{"formula": "orthorhombic CsRbK2Zn2O4", "sg": "#38", "xc": "r2SCAN", "formation enthalpy [eV/atom]": -1.4}
{"formula": "Al2S2IBr", "sg": "Cm", "xc": "r2SCAN+D3(BJ)", "formation enthalpy [eV/atom]": -1.3}
{"formula": "rhombohedral Ge3Si4C7", "sg": "#160", "xc": "MACE-MPA-0 (machine-learned potential)", "formation enthalpy [eV/atom]": 0.0}
{"formula": "tetragonal Cu2CoGeSe4", "sg": "#121", "xc": "HSE06", "remark": "doubtful: it includes the strain energy of another functional's geometry", "formation enthalpy [eV/atom]": -0.4}
{"formula": "cubic Rb3TeH", "sg": "#221", "xc": "rSCAN", "remark": "doubtful: it includes the strain energy of another functional's geometry", "formation enthalpy [eV/atom]": -0.8}
{"formula": "tetragonal SrNi2As2", "sg": "#139", "xc": "SCAN", "remark": "doubtful: it includes the strain energy of another functional's geometry", "formation enthalpy [eV/atom]": -0.7}
{"formula": "cubic MoZn3", "sg": "#221", "xc": "PET-OMat-S (machine-learned potential)", "formation enthalpy [eV/atom]": 0.0}
{"formula": "rhombohedral Mg2Mn2S3Se", "sg": "#160", "xc": "r2SCAN", "remark": "not the ground state", "formation enthalpy [eV/atom]": -1.3}
{"formula": "orthorhombic KNbS3", "sg": "#38", "xc": "SevenNet-0 (machine-learned potential)", "remark": "doubtful: it relaxed to a cell whose proportions differ from the given one's by over 8%", "formation enthalpy [eV/atom]": -1.0}
{"formula": "cubic LiZrPdAl", "sg": "#216", "xc": "vdW-DF-cx", "formation enthalpy [eV/atom]": -0.6}
{"formula": "cubic strontium metasilicate", "sg": "#221", "xc": "RPA@r2SCAN", "formation enthalpy [eV/atom]": -3.1, "experimental value": "SrSiO3 (C2/c): formation enthalpy -1633.9 kJ/mol (298 K)"}
{"formula": "tetragonal Rh3Al2In", "sg": "#123", "xc": "MS-PBEl", "remark": "doubtful: it includes the strain energy of another functional's geometry", "formation enthalpy [eV/atom]": -0.9}
{"formula": "CsLiZnS2", "sg": "C2/c", "xc": "LDA", "formation enthalpy [eV/atom]": -1.2}
{"formula": "trigonal K2Ta2SeS3", "sg": "#156", "xc": "SCAN+rVV10", "formation enthalpy [eV/atom]": -1.2}
{"formula": "Lu2Pd2Si", "sg": "Immm", "xc": "r2SCAN", "formation enthalpy [eV/atom]": -0.9}
{"formula": "tetragonal KAuGe2", "sg": "#123", "xc": "PBEsol", "formation enthalpy [eV/atom]": 0.4}
{"formula": "trigonal ZrSSe", "sg": "#156", "xc": "MS2", "remark": "doubtful: it includes the strain energy of another functional's geometry", "formation enthalpy [eV/atom]": -1.6}
{"formula": "YIrPO", "sg": "P4/nmm", "xc": "LDA", "remark": "doubtful: it includes the strain energy of another functional's geometry", "formation enthalpy [eV/atom]": -2.2}
{"formula": "tetragonal MgYSn2", "sg": "#123", "xc": "PET-MAD-S 1.6 (machine-learned potential)", "formation enthalpy [eV/atom]": -0.5}
{"formula": "rhombohedral NaZnTeH", "sg": "#166", "xc": "r2SCAN", "formation enthalpy [eV/atom]": -0.5}
{"formula": "In2Ga2PAs3", "sg": "R3m", "xc": "r2SCAN+D4", "formation enthalpy [eV/atom]": -0.4}
{"formula": "orthorhombic LaZrNO2", "sg": "#24", "xc": "PBEsol", "remark": "doubtful: two programs disagree under PBEsol", "formation enthalpy [eV/atom]": -2.9}
{"formula": "hexagonal tungsten monophosphide", "sg": "#194", "case": "wurtzite-type initial configuration", "xc": "r2SCAN", "formation enthalpy [eV/atom]": 0.3}
{"formula": "rhombohedral Na2TlBiBr6", "sg": "#146", "xc": "r2SCAN", "formation enthalpy [eV/atom]": -1.4}